Computed values

TaCo3(100) surface in I4/mmm, thickness t = 7.2 Å / r²SCAN (remark: doubtful) / surface energy σ: 2.45 J/m²
WRhPt(110) surface in I4mm, thickness t = 9.7 Å / PBEsol / surface energy σ: 3.02 J/m²
MnFe3Ni(110) surface in I4mm, thickness t = 3.9 Å / r²SCAN (remark: doubtful) / surface energy σ: 2.01 J/m²
Sc2Mn2CSi2(100) surface in I4/mmm, thickness t = 9.4 Å / r²SCAN / surface energy σ: 1.65 J/m²